Calculated properties

C2H7N3S2 in P-1; HSE06+D3(BJ); electron effective mass 1.75 m_0
YNbS4 in I41/a; r2SCAN meta-GGA; electron effective mass 1.14 m_0
α-cristobalite SiO2 in P41212; DFT-LDA; electron effective mass 0.54 m_0 [experiment: SiO2 (amorphous): electron mass 0.5 m_e (film, tunnelling effective mass, thermally grown thin oxide, Fowler-Nordheim tunnelling)]
CdSn3S3Te in R3m; N12; electron effective mass 0.74 m_0
InGeS3 in C2/m; rev-vdW-DF2; electron effective mass 0.30 m_0
zincblende indium phosphide, +2.25% [001]/[110] shear strain; GLLB-SC; electron effective mass 0.08 m_0 [experiment: unstrained InP (F-43m): electron mass 0.077 m_e (at Γ)]
Mg2Hg3SeSTe3 in C2221, using the Mg2Cd3SeSTe3 cell parameters; r2SCAN+D4; electron effective mass 0.09 m_0
Al3B4N7 in R3m, uniaxial [11-20] strain of -0.5%; DFT (PBEsol) (remark: doubtful); electron effective mass 0.42 m_0
C4H11NO2Se in Pmn21; rev-vdW-DF2; electron effective mass 1.03 m_0
Ga2BPAs2 in Imm2, +1% equibiaxial strain in (001); TASK; electron effective mass 0.29 m_0
InAlS2 in I-42d; r2SCAN+rVV10; electron effective mass 0.38 m_0
KTlI2 in R-3m; N12; electron effective mass 0.42 m_0
RbTaBr6 in R-3m, on the lattice of RbTaCl6; DFT-LDA; electron effective mass 1.04 m_0
Rb2Na2AuBr2Cl in P2/m; DFT-LDA; electron effective mass 0.40 m_0
C10H14O4Pt in P-1, at 1.5 GPa; DFT-LDA; electron effective mass 2.25 m_0
C14H9I in Pnma, at 3 GPa; r2SCAN+D3(BJ) (remark: doubtful); electron effective mass 0.98 m_0